First-principles data

| compound | symmetry | case | functional | remark | result | measured |
|---|---|---|---|---|---|---|
| LaYRu₂Ge₂Si₄ | Amm2 | - | HSE06 | - | DOS near E_F (about ±0.2 eV) 0.299 states/eV per atom | - |
| ordered Bi₂S₀.₅Se₂.₅ | C2/m | - | HSE06 | - | computed smallest direct gap 0.771 eV; hole effective mass (harmonic mean over directions) 0.586 m0 | - |
| OsN2 | Pnnm | - | HSE06 | - | computed energy band gap 0.0 eV | - |
| B1 AlN | - | - | r2SCAN | - | relative energy vs. the wurtzite polymorph 168.4 meV per atom | - |
| ordered AgGaS₀.₅Te₁.₅ | C2 | at 4.5 GPa | HSE06 | - | computed energy band gap 1.7 eV | - |
| ordered Si₀.₅Ge₀.₅ | P4̄m2 | +2% uniaxial strain along [100] | GFN1-xTB (tight binding) | doubtful: the gap is so narrow that the bands may be crossed or inverted | computed energy band gap 0.1 eV | Si0.5Ge0.5 (alloy, amorphous): optical gap 1.43 eV (film, hydrogenated a-Si,Ge:H, about 50 at.% Ge, magnetron sputtered, Tauc plot) |
| Ni₅Pb | Cmmm | - | PBEsol | - | computed energy band gap 0.0 eV | - |
| WAlO₄ | C2/m | +2% biaxial strain in the (001) plane, other dimensions held | PBEsol | without LO-TO splitting | highest Γ-point phonon frequency 829 cm-1 | - |
| ordered ZnZr₀.₅Ti₀.₅O₃ | R3 | - | HSE06 | - | formation energy -2.6 eV/atom | - |
| ordered Ge₀.₁₂₅Si₀.₈₇₅ | P4̄m2 | - | PBEsol | - | computed energy band gap 0.4 eV | - |
| Sn8PbSi | I-4 | - | r²SCAN+SOC | - | formation energy 0.1 eV/atom | - |
| Cd₄SnSe₅ | I4/mmm | - | HSE06 | - | DOS near E_F (about ±0.2 eV) 0.096 states/eV per atom | - |
| Ag2CdSnTe4 | I-42m | - | PET-OMAD-S+D3(BJ) (machine-learned potential) | - | formation energy 0.0 eV/atom | - |
| Pb₂Hg₂Zn₃Te₇ | R3m | - | AM05 | doubtful: it includes the strain energy of another functional's geometry | formation energy -0.2 eV/atom | - |
| LaYP₂ | P4/mmm | - | PET-MAD-S 1.6 (machine-learned potential) | without LO-TO splitting | highest Γ-point phonon frequency 255 cm-1 | - |
| ordered Sc₀.₅In₀.₅N | R3̄m | -1.5% biaxial strain in the (0001) plane | r2SCAN | - | computed smallest direct gap 1.815 eV | - |